Sr2GaP2O8F2 (P21/c)
functional: DFT-PBEsol
remark: without LO-TO splitting
maximum zone-center phonon frequency (no LO-TO splitting): 1045 cm^-1

ordered Ge0.2Si0.8C (Cm)
functional: DFT-PBEsol
remark: doubtful
conduction-band effective mass: 0.29 m_0

tin disulfide (Fd-3m), at 2 GPa
functional: GLLB-SC
calculated Eg: 2.36 eV
experiment: SnS2 (hexagonal, P-3m1) at ambient pressure: band gap 2.3 eV

VCl3 (C2/c), at 2 GPa
functional: rev-vdW-DF2
largest on-site spin moment: 1.858 μB

CuIn4O7 (C2/m), at 4 GPa
functional: HSE12s
cell volume per atom: 12.9 Å³ per atom

La3In3ZrTe8 (R-3m)
functional: PET-OMAD-S (machine-learned potential)
K0: 24 GPa

Sc2MgSiN4 (I-42m), on the lattice of MgGa2SiN4
functional: SevenNet-0 (machine-learned potential)
elastic modulus C44: 61.11 GPa
VRH Poisson's ratio: 0.442
polycrystalline longitudinal elastic wave velocity vl: 8.447 km/s
transverse sound velocity vt of the polycrystalline aggregate: 2.734 km/s
Debye temperature (elastic): 413.8 K

AuSn4P2 (C2/m)
functional: DFT-HSE06
calculated Eg: 0.00 eV

NbTi3C2N2 (R3m), -3% uniaxial strain along [11-20]
functional: DFT-HSE06
calculated Eg: 0.00 eV

Mg3NbAu4 (P4/mmm)
functional: DFT-r2SCAN
a: 3.109 Å
lattice constant c: 14.40 Å
ρ: 11.38 g/cm3
mean NN distance: 2.831 Å
shortest Au–X distance (X in the first shell): 2.821 Å
maximum distance from Au to its first-shell neighbors: 3.109 Å

RuSrTeO6 (P312)
functional: N12
K0: 102 GPa

Sc3CoIn2 (P4/mmm), at 10 GPa
functional: PBEsol+DMFT
long-time d-shell moment in the paramagnet (maximum over sites): 0.316 μB
maximum equal-time d-shell moment: 1.445 μB
ratio of the quasiparticle effective mass to the band mass: 1.203

Hg3Ni4Si (P4/mmm), at 9 GPa
functional: DFT-r2SCAN
remark: doubtful
ρ: 13.33 g/cm3

ZrKTe2 (R3m)
functional: TPSS
remark: doubtful: it includes the strain energy of another functional's geometry
heat of formation: -1.00 eV/atom

Al2In3N4Sb (R3m), at 4.5 GPa
functional: DFT-PBEsol
N(E) within ~0.2 eV of EF: 0.207 states/eV per atom

C6H12N4O8Ge (P-1)
functional: rVV10
remark: without LO-TO splitting
maximum zone-center phonon frequency (no LO-TO splitting): 3227 cm^-1